First-principles data

| compound | system | theory | remark | result |
|---|---|---|---|---|
| gaseous Mn(SiH3)(CO)4 | name: tetracarbonyl(silyl)manganese | binary-encounter-Bethe (BEB) theory on G0W0 levels//ωB97X-D3(BJ) | not checked against measurements | electron-impact ionization rate coefficient (Maxwellian electrons, kT = 2 eV) 5.3e-16 m³/s; electron-impact ionization rate coefficient (Maxwellian electrons, kT = 3 eV) 3.9e-15 m³/s; electron-impact ionization rate coefficient (Maxwellian electrons, kT = 5 eV) 2.4e-14 m³/s; electron-impact ionization rate coefficient (Maxwellian electrons, kT = 10 eV) 1.3e-13 m³/s |
| gaseous GeH3(OtBu) | name: (tert-butoxy)germane | binary-encounter-Bethe (BEB) theory on G0W0 levels//ωB97X-D3(BJ) | not checked against measurements | electron-impact ionization rate coefficient (Maxwellian electrons, kT = 2 eV) 2.9e-16 m³/s; electron-impact ionization rate coefficient (Maxwellian electrons, kT = 3 eV) 2.8e-15 m³/s; electron-impact ionization rate coefficient (Maxwellian electrons, kT = 5 eV) 2.1e-14 m³/s; electron-impact ionization rate coefficient (Maxwellian electrons, kT = 10 eV) 1.2e-13 m³/s |
| gaseous ScCp3 | name: tris(cyclopentadienyl)scandium | binary-encounter-Bethe (BEB) theory on G0W0 levels//ωB97X-D3(BJ) | not checked against measurements | electron-impact ionization rate coefficient (Maxwellian electrons, kT = 2 eV) 2.5e-15 m³/s; electron-impact ionization rate coefficient (Maxwellian electrons, kT = 3 eV) 1.4e-14 m³/s; electron-impact ionization rate coefficient (Maxwellian electrons, kT = 5 eV) 7.3e-14 m³/s; electron-impact ionization rate coefficient (Maxwellian electrons, kT = 10 eV) 3.2e-13 m³/s |
| gaseous GaH2(OiPr) | name: dihydrido(isopropoxo)gallium | binary-encounter-Bethe (BEB) theory on G0W0 levels//ωB97X-D3(BJ) | not checked against measurements | electron-impact ionization rate coefficient (Maxwellian electrons, kT = 2 eV) 2.5e-16 m³/s; electron-impact ionization rate coefficient (Maxwellian electrons, kT = 3 eV) 2.4e-15 m³/s; electron-impact ionization rate coefficient (Maxwellian electrons, kT = 5 eV) 1.7e-14 m³/s; electron-impact ionization rate coefficient (Maxwellian electrons, kT = 10 eV) 9.4e-14 m³/s |
| gaseous ScH(OiPr)2 | name: hydridodiisopropoxoscandium | binary-encounter-Bethe (BEB) theory on G0W0 levels//ωB97X-D3(BJ) | not checked against measurements | electron-impact ionization rate coefficient (Maxwellian electrons, kT = 2 eV) 6.2e-16 m³/s; electron-impact ionization rate coefficient (Maxwellian electrons, kT = 3 eV) 5.1e-15 m³/s; electron-impact ionization rate coefficient (Maxwellian electrons, kT = 5 eV) 3.3e-14 m³/s; electron-impact ionization rate coefficient (Maxwellian electrons, kT = 10 eV) 1.7e-13 m³/s |
| gaseous MoO | name: molybdenum monoxide | binary-encounter-Bethe (BEB) theory on G0W0 levels//ωB97X-D3(BJ) | not checked against measurements | electron-impact ionization rate coefficient (Maxwellian electrons, kT = 2 eV) 7e-16 m³/s; electron-impact ionization rate coefficient (Maxwellian electrons, kT = 3 eV) 3.8e-15 m³/s; electron-impact ionization rate coefficient (Maxwellian electrons, kT = 5 eV) 1.8e-14 m³/s; electron-impact ionization rate coefficient (Maxwellian electrons, kT = 10 eV) 6.9e-14 m³/s |
| gaseous In(NHMe)3 | name: tris(methylamido)indium | binary-encounter-Bethe (BEB) theory on G0W0 levels//ωB97X-D3(BJ) | not checked against measurements | electron-impact ionization rate coefficient (Maxwellian electrons, kT = 2 eV) 9.5e-16 m³/s; electron-impact ionization rate coefficient (Maxwellian electrons, kT = 3 eV) 6.1e-15 m³/s; electron-impact ionization rate coefficient (Maxwellian electrons, kT = 5 eV) 3.4e-14 m³/s; electron-impact ionization rate coefficient (Maxwellian electrons, kT = 10 eV) 1.6e-13 m³/s |
| gaseous MoH5 | name: molybdenum pentahydride | binary-encounter-Bethe (BEB) theory on Hartree-Fock orbitals with an ωB97M-V threshold | not checked against measurements | electron-impact ionization rate coefficient (Maxwellian electrons, kT = 2 eV) 2e-16 m³/s |
| gaseous ZrHF | name: fluorohydridozirconium | binary-encounter-Bethe (BEB) theory on G0W0 levels//ωB97X-D3(BJ) | not checked against measurements | electron-impact ionization rate coefficient (Maxwellian electrons, kT = 2 eV) 9.6e-16 m³/s; electron-impact ionization rate coefficient (Maxwellian electrons, kT = 3 eV) 4.7e-15 m³/s; electron-impact ionization rate coefficient (Maxwellian electrons, kT = 5 eV) 2e-14 m³/s; electron-impact ionization rate coefficient (Maxwellian electrons, kT = 10 eV) 7.1e-14 m³/s |
| gaseous VBr4 | name: vanadium tetrabromide | binary-encounter-Bethe (BEB) theory on G0W0 levels//ωB97X-D3(BJ) | not checked against measurements | electron-impact ionization rate coefficient (Maxwellian electrons, kT = 2 eV) 5.9e-16 m³/s; electron-impact ionization rate coefficient (Maxwellian electrons, kT = 3 eV) 5.1e-15 m³/s; electron-impact ionization rate coefficient (Maxwellian electrons, kT = 5 eV) 3.3e-14 m³/s; electron-impact ionization rate coefficient (Maxwellian electrons, kT = 10 eV) 1.6e-13 m³/s |
| gaseous IrO2I2 | name: diiododioxoiridium | binary-encounter-Bethe (BEB) theory on G0W0 levels//ωB97X-D3(BJ) | not checked against measurements | electron-impact ionization rate coefficient (Maxwellian electrons, kT = 2 eV) 6.5e-16 m³/s; electron-impact ionization rate coefficient (Maxwellian electrons, kT = 3 eV) 5e-15 m³/s; electron-impact ionization rate coefficient (Maxwellian electrons, kT = 5 eV) 3e-14 m³/s; electron-impact ionization rate coefficient (Maxwellian electrons, kT = 10 eV) 1.4e-13 m³/s |
| gaseous NbCl4(NEtMe) | name: tetrachloro(ethylmethylamido)niobium | binary-encounter-Bethe (BEB) theory on Hartree-Fock orbitals with an ωB97M-V threshold | not checked against measurements | electron-impact ionization rate coefficient (Maxwellian electrons, kT = 2 eV) 3.9e-16 m³/s; electron-impact ionization rate coefficient (Maxwellian electrons, kT = 3 eV) 3.8e-15 m³/s; electron-impact ionization rate coefficient (Maxwellian electrons, kT = 5 eV) 2.9e-14 m³/s; electron-impact ionization rate coefficient (Maxwellian electrons, kT = 10 eV) 1.6e-13 m³/s |
| gaseous RuCl2(CO)4 | name: tetracarbonyldichlororuthenium | binary-encounter-Bethe (BEB) theory on Hartree-Fock orbitals with an ωB97M-V threshold | not checked against measurements | electron-impact ionization rate coefficient (Maxwellian electrons, kT = 2 eV) 4e-16 m³/s; electron-impact ionization rate coefficient (Maxwellian electrons, kT = 3 eV) 3.4e-15 m³/s |
| gaseous MoH(CO)3 | name: tricarbonylhydridomolybdenum | binary-encounter-Bethe (BEB) theory on G0W0 levels//ωB97X-D3(BJ) | not checked against measurements | electron-impact ionization rate coefficient (Maxwellian electrons, kT = 2 eV) 7.1e-16 m³/s; electron-impact ionization rate coefficient (Maxwellian electrons, kT = 3 eV) 4.4e-15 m³/s; electron-impact ionization rate coefficient (Maxwellian electrons, kT = 5 eV) 2.4e-14 m³/s; electron-impact ionization rate coefficient (Maxwellian electrons, kT = 10 eV) 1.1e-13 m³/s |
| gaseous SbCl2(NCO) | name: dichloro(isocyanato)antimony | binary-encounter-Bethe (BEB) theory on G0W0 levels//ωB97X-D3(BJ) | not checked against measurements | electron-impact ionization rate coefficient (Maxwellian electrons, kT = 2 eV) 2.6e-16 m³/s; electron-impact ionization rate coefficient (Maxwellian electrons, kT = 3 eV) 2.6e-15 m³/s; electron-impact ionization rate coefficient (Maxwellian electrons, kT = 5 eV) 1.9e-14 m³/s; electron-impact ionization rate coefficient (Maxwellian electrons, kT = 10 eV) 1e-13 m³/s |
| gaseous AlOF2 | name: difluorooxoaluminium | binary-encounter-Bethe (BEB) theory on G0W0 levels//ωB97X-D3(BJ) | not checked against measurements | electron-impact ionization rate coefficient (Maxwellian electrons, kT = 2 eV) 2.1e-17 m³/s; electron-impact ionization rate coefficient (Maxwellian electrons, kT = 3 eV) 3.3e-16 m³/s; electron-impact ionization rate coefficient (Maxwellian electrons, kT = 5 eV) 3.6e-15 m³/s; electron-impact ionization rate coefficient (Maxwellian electrons, kT = 10 eV) 2.7e-14 m³/s |
| gaseous MnBr(CO)3 | name: bromotricarbonylmanganese | binary-encounter-Bethe (BEB) theory on Hartree-Fock orbitals with an ωB97M-V threshold | not checked against measurements; its ionization threshold is unsure | electron-impact ionization rate coefficient (Maxwellian electrons, kT = 2 eV) 3.8e-16 m³/s; electron-impact ionization rate coefficient (Maxwellian electrons, kT = 3 eV) 2.8e-15 m³/s; electron-impact ionization rate coefficient (Maxwellian electrons, kT = 5 eV) 1.7e-14 m³/s |
| gaseous CoCp(CO)(CNMe) | name: carbonyl(cyclopentadienyl)(methyl isocyanide)cobalt | binary-encounter-Bethe (BEB) theory on Hartree-Fock orbitals with an ωB97M-V threshold | not checked against measurements; its ionization threshold is unsure | electron-impact ionization rate coefficient (Maxwellian electrons, kT = 2 eV) 1.3e-15 m³/s; electron-impact ionization rate coefficient (Maxwellian electrons, kT = 3 eV) 6.3e-15 m³/s; electron-impact ionization rate coefficient (Maxwellian electrons, kT = 5 eV) 3.1e-14 m³/s; electron-impact ionization rate coefficient (Maxwellian electrons, kT = 10 eV) 1.5e-13 m³/s |
| gaseous NbF5(OH2) | name: aquapentafluoroniobium | binary-encounter-Bethe (BEB) theory on G0W0 levels//ωB97X-D3(BJ) | not checked against measurements | electron-impact ionization rate coefficient (Maxwellian electrons, kT = 2 eV) 3.4e-17 m³/s; electron-impact ionization rate coefficient (Maxwellian electrons, kT = 3 eV) 5.8e-16 m³/s; electron-impact ionization rate coefficient (Maxwellian electrons, kT = 5 eV) 6.6e-15 m³/s; electron-impact ionization rate coefficient (Maxwellian electrons, kT = 10 eV) 5.2e-14 m³/s |
| gaseous GaMe2(NHMe) | name: dimethyl(methylamido)gallium | binary-encounter-Bethe (BEB) theory on G0W0 levels//ωB97X-D3(BJ) | not checked against measurements | electron-impact ionization rate coefficient (Maxwellian electrons, kT = 2 eV) 4.6e-16 m³/s; electron-impact ionization rate coefficient (Maxwellian electrons, kT = 3 eV) 3.5e-15 m³/s; electron-impact ionization rate coefficient (Maxwellian electrons, kT = 5 eV) 2.2e-14 m³/s; electron-impact ionization rate coefficient (Maxwellian electrons, kT = 10 eV) 1.1e-13 m³/s |
| gaseous Zr(CH2SiMe3)Cl3 | name: trichloro(trimethylsilylmethyl)zirconium | binary-encounter-Bethe (BEB) theory on G0W0 levels//ωB97X-D3(BJ) | not checked against measurements | electron-impact ionization rate coefficient (Maxwellian electrons, kT = 2 eV) 5.9e-16 m³/s; electron-impact ionization rate coefficient (Maxwellian electrons, kT = 3 eV) 5.6e-15 m³/s; electron-impact ionization rate coefficient (Maxwellian electrons, kT = 5 eV) 4e-14 m³/s; electron-impact ionization rate coefficient (Maxwellian electrons, kT = 10 eV) 2.2e-13 m³/s |
| gaseous AlH3(NEtMe2) | name: (ethyldimethylamine)trihydridoaluminium (DMEAA) | binary-encounter-Bethe (BEB) theory on G0W0 levels//ωB97X-D3(BJ) | not checked against measurements | electron-impact ionization rate coefficient (Maxwellian electrons, kT = 2 eV) 4.7e-16 m³/s; electron-impact ionization rate coefficient (Maxwellian electrons, kT = 3 eV) 3.9e-15 m³/s; electron-impact ionization rate coefficient (Maxwellian electrons, kT = 5 eV) 2.5e-14 m³/s; electron-impact ionization rate coefficient (Maxwellian electrons, kT = 10 eV) 1.3e-13 m³/s |
| gaseous MoOF2 | name: difluorooxomolybdenum | binary-encounter-Bethe (BEB) theory on G0W0 levels//ωB97X-D3(BJ) | not checked against measurements | electron-impact ionization rate coefficient (Maxwellian electrons, kT = 2 eV) 1e-16 m³/s; electron-impact ionization rate coefficient (Maxwellian electrons, kT = 3 eV) 9.6e-16 m³/s; electron-impact ionization rate coefficient (Maxwellian electrons, kT = 5 eV) 7.4e-15 m³/s; electron-impact ionization rate coefficient (Maxwellian electrons, kT = 10 eV) 4.5e-14 m³/s |
| gaseous MoO2(OH) | name: hydroxodioxomolybdenum | binary-encounter-Bethe (BEB) theory on G0W0 levels//ωB97X-D3(BJ) | not checked against measurements | electron-impact ionization rate coefficient (Maxwellian electrons, kT = 2 eV) 1.7e-16 m³/s; electron-impact ionization rate coefficient (Maxwellian electrons, kT = 3 eV) 1.5e-15 m³/s; electron-impact ionization rate coefficient (Maxwellian electrons, kT = 5 eV) 1.1e-14 m³/s; electron-impact ionization rate coefficient (Maxwellian electrons, kT = 10 eV) 6e-14 m³/s |